Mg2Hg3Zn3S8 [P3m1] was studied in GGA-PBE, where its lattice constant a equals 4.033 Å, its lattice constant c equals 26.55 Å, its density equals 4.898 g/cm³, its mean distance to the nearest neighbour equals 2.440 Å, its shortest distance from Zn to its first shell of neighbours equals 2.350 Å and its longest distance from Zn to its first shell of neighbours equals 2.438 Å.
Within r²SCAN, a 2D slab of Mo2S3Se (-1.5% uniaxial strain along the shortest lattice vector) is found to have a lattice constant a of 3.168 Å, a lattice constant b of 5.587 Å, a mean distance to the nearest neighbour of 2.419 Å, a height between the outermost atoms of 3.271 Å, a shortest distance from Mo to its first shell of neighbours of 2.396 Å and a longest distance from Mo to its first shell of neighbours of 2.537 Å.